According to rMS-RPBEl, Ca3Pt2Au [P4/mmm, No. 123] (remark: doubtful: it includes the strain energy of another functional's geometry) has an E_form of -0.7 eV/atom.